First-principles data

With PW91, we obtain for CoNiAl₂ (P4/mmm, No. 123) (+3% [100]/[001] shear strain) a net magnetization of 0.1 μ_B/atom.

With PBEsol, we obtain for cobalt(II) aluminate (CoAl₂O₄) (Fd-3m, No. 227) (cell parameters taken from CoFe₂O₄) (remark: doubtful) a net magnetization of 0.4 μ_B/atom.

Calculations on Be₂CoO₃F (R-3c, No. 167) with PBE+U yield a net magnetization of 0.6 μ_B/atom.

With PBE, we obtain for MnTa₂W₂Cr (C2/m, No. 12) a net magnetization of 0.2 μ_B/atom.